Simulation summary

formula  symmetry  case  functional  remark  result
SrGaGe2  Cmcm  (150) surface  RPBE  on (150), next to Ge and Sr  Ea(N2(g) dissociative adsorption, RPBE) 2.51 eV; N2 dissociation TS energy (RPBE) 2.507 eV; dissociative chemisorption energy of N2 with fragments on neighbouring sites at the RPBE level 1.11 eV
B2 ZnCu  -  (110) surface  RPBE  on (110), next to Cu and Zn  Ea(N2(g) dissociative adsorption, RPBE) 4.14 eV; dissociative chemisorption energy of N2 with fragments on neighbouring sites at the RPBE level 2.89 eV; N2 dissociation TS energy (RPBE) 4.141 eV
AgMg11Ba  No. 12  (001) surface  RPBE  on the Mg side of (001), next to Mg  Ea(N2(g) dissociative adsorption, RPBE) 0.52 eV
L10 MnGa  P4/mmm  (101) surface  RPBE  on (101), next to Ga and Mn  Ea(N2(g) dissociative adsorption, RPBE) 2.49 eV; N2 dissociation TS energy (RPBE) 2.491 eV; dissociative chemisorption energy of N2 with fragments on neighbouring sites at the RPBE level 0.16 eV
Zn2Ti3N  No. 213  (221) surface  RPBE  on the Zn side of (221)  Ea(N2(g) dissociative adsorption, RPBE) 0.00 eV
AlZr4Si  No. 97  (101) surface  RPBE  on the first side of (101)  Ea(N2(g) dissociative adsorption, RPBE) 0.00 eV
FeAlSi  I4mm  (110) surface  RPBE  on (110), next to Al, Fe and Si  Ea(N2(g) dissociative adsorption, RPBE) 1.74 eV; dissociative chemisorption energy of N2 with fragments on neighbouring sites at the RPBE level 0.63 eV; N2 dissociation TS energy (RPBE) 1.741 eV
Th2Zr3Si4  P21/c  (100) surface  RPBE  on (100), nearest to Th and Zr  Ea(N2(g) dissociative adsorption, RPBE) 0.03 eV
In3AgNa2  No. 8  (10-1) surface  RPBE  on the second side of (10−1), next to Ag, In and Na  Ea(N2(g) dissociative adsorption, RPBE) 4.12 eV; RPBE energy barrier for N2 dissociation from the molecularly adsorbed state 4.19 eV; N2 dissociation TS energy (RPBE) 4.122 eV
In2Ti5N3  R-3m  (0001) surface  RPBE  on the Ti side of (0001), nearest to Ti  Ea(N2(g) dissociative adsorption, RPBE) 0.03 eV
α-ZrSi  Pnma  (210) surface  RPBE  on (210), nearest to Si  Ea(N2(g) dissociative adsorption, RPBE) 0.88 eV; RPBE energy barrier for N2 dissociation from the molecularly adsorbed state 1.22 eV; N2 dissociation TS energy (RPBE) 0.88 eV
ZnZr  No. 221  (100) surface  RPBE  on the Zr side of (100), with the saddle 3.10 eV below the gas  Ea(N2(g) dissociative adsorption, RPBE) 0.00 eV
Tb3PSe2  Immm  (010) surface  RPBE  on (010), next to P and Tb  Ea(N2(g) dissociative adsorption, RPBE) 2.87 eV; dissociative chemisorption energy of N2 with fragments on neighbouring sites at the RPBE level -0.17 eV
hexagonal SnMn3  No. 194  (0001) surface  RPBE  on the second side of (0001), next to Mn  Ea(N2(g) dissociative adsorption, RPBE) 1.56 eV; N2 dissociation TS energy (RPBE) 1.556 eV; dissociative chemisorption energy of N2 with fragments on neighbouring sites at the RPBE level -1.72 eV
Mn2Co3Al  Cmmm  (010) surface  RPBE  on the MnCo side of (010), next to Co and Mn  Ea(N2(g) dissociative adsorption, RPBE) 0.60 eV; RPBE energy barrier for N2 dissociation from the molecularly adsorbed state 0.99 eV; N2 dissociation TS energy (RPBE) 0.60 eV; dissociative chemisorption energy of N2 with fragments on neighbouring sites at the RPBE level -1.69 eV
MnRu4Ga3  Im-3m  (110) surface  RPBE  on the MnRu2Ga side of (110), next to Mn and Ru  Ea(N2(g) dissociative adsorption, RPBE) 1.51 eV; RPBE energy barrier for N2 dissociation from the molecularly adsorbed state 2.05 eV; N2 dissociation TS energy (RPBE) 1.505 eV; dissociative chemisorption energy of N2 with fragments on neighbouring sites at the RPBE level -1.19 eV
SrNi2Si  Pmmn  (100) surface  RPBE  on (100), next to Ni, Si and Sr  Ea(N2(g) dissociative adsorption, RPBE) 1.49 eV; dissociative chemisorption energy of N2 with fragments on neighbouring sites at the RPBE level -0.05 eV
Mo4N3  Imm2  (011) surface  RPBE  on the first side of (011), with the saddle 0.55 eV below the gas  Ea(N2(g) dissociative adsorption, RPBE) 0.00 eV
HfMoGe  Pnma  (210) surface  RPBE  on (210), nearest to Hf and Mo  Ea(N2(g) dissociative adsorption, RPBE) 0.07 eV
TiVO3  R-3  (01-12) surface  RPBE  on (01−12), next to O, Ti and V  Ea(N2(g) dissociative adsorption, RPBE) 4.12 eV; RPBE energy barrier for N2 dissociation from the molecularly adsorbed state 4.53 eV; N2 dissociation TS energy (RPBE) 4.122 eV; dissociative chemisorption energy of N2 with fragments on neighbouring sites at the RPBE level 3.60 eV